We ran PBEsol ΔSCF on r2SCAN+rVV10 geometries on a surface Hf atom (bonded to 6 O, and to O of the adsorbate; 1.8 Å below the adsorbate-free surface's top heavy atom; one of 2 alike) beside reacted CO2 (turned into CHO3 (with OH from the slab, on Hf)) on hydroxylated m-HfO₂(1̄11) with terminal and bridging OH coverages of 2.3 and 2.3 nm⁻² (coverage 0.76 per nm²) (remark: its lab check passed, but had no case like this; other products may be lower; less sure for a transition metal in a compound) and found that its Hf 4f7/2 CLS relative to the substrate component is 0.11 eV.